DFT results

| compound | symmetry | system | method | remark | result |
|---|---|---|---|---|---|
| Zn4SSe2Te | R3m, rhombohedral | (11-20)-oriented surface, 6.0 Å thick film | r2SCAN+D3(BJ) | - | surface energy 0.52 J m⁻² |
| Ni2Ag2In5Bi | P3m1, trigonal | (11-20)-oriented surface, 4.5 Å thick film | HISS | - | calculated band gap E_g 0.00 eV |
| BiInO3 | R3c, rhombohedral | Ge_Bi, 1 out of 8 | DD-r2SCANH | doubtful | calculated widest band gap in the vicinity of the Fermi level 2.646 eV |
| CsGeTaS5 | P-1, triclinic | (100)-oriented surface, 13.2 Å thick film | PBEsol | - | IP 5.24 eV |
| Cu14ZnGe | Amm2, orthorhombic | neutral Va_Cu (site 3 of 7), supercell size: 48 atoms | r2SCAN | - | average outward movement of the atoms coordinating the defect site -0.017 angstrom; largest host-atom relaxation distance 0.041 angstrom |
| Mn2FeAs | F-43m, cubic | (110)-oriented surface, 6.0 Å thick film | HSE06 | - | calculated band gap E_g 0.00 eV |
| V2W | Fd-3m, cubic | neutral vanadium-on-W antisite, supercell of 24 atoms, under tungsten-rich conditions | r2SCAN | - | energy of formation 0.28 eV |
| LiO | Pnma, orthorhombic | (110)-oriented surface, 7.9 Å thick film | TASK | - | electron affinity (EA) 0.67 eV |
| FePd2Pt2 | Cm | - | r2SCAN+rVV10 | - | average volume per atom 14.5 Å3/atom |
| Ni3PdB2 | Pm, monoclinic | - | MACE-MPA-0 (machine-learned potential) | - | average volume per atom 10.3 Å3/atom |
| Sn3Ge2SiN8 | R3m, rhombohedral | C_N (site 1 of 4), 1 out of 32 | r2SCAN | - | substitution energy 3.42 eV |
| Hf6Zn7 | R-3m, rhombohedral | - | PBEsol | without LO-TO splitting | highest optical phonon frequency at Γ 257 cm⁻¹ |